Q: What does DFT (PBEsol) give for Ge7C in No. 156?
A: The ρ is 5.388 g/cm3, the average nearest-neighbor distance ⟨d_NN⟩ is 2.275 Å, the lattice parameter a is 3.828 Å, the lattice constant c is 12.64 Å and the average C-site bond length (4 nearest neighbors) is 2.205 Å.

Q: What does DFT (PBE) give for Sr2ZrSnO6 in No. 123?
A: The ρ is 5.629 g/cm3, the average nearest-neighbor distance ⟨d_NN⟩ is 2.229 Å, the lattice parameter a is 4.152 Å, the lattice constant c is 8.235 Å and the average Sn-site bond length (6 nearest neighbors) is 2.063 Å.